Computed values

r2SCAN+rVV10 gives a-SiBO$_{x}$N$_{y}$ (Si:B = 79:21, O:N = 36:64) (remark: a learned potential made the glass) a density of 2.723 g/cm³, a Young's modulus of 172 GPa, a mean coordination of the cations of 3.78, a mean bond length of 1.665 Å and a formation energy of -1.59 eV/atom. r2SCAN+rVV10 gives a-Se$_{0.5}$Ga$_{0.3}$Ge$_{0.2}$ (remark: a learned potential made the glass) a density of 4.896 g/cm³, a Young's modulus of 43.5 GPa, a mean coordination of 3.31, a mean bond length of 2.475 Å and a formation energy of -0.391 eV/atom.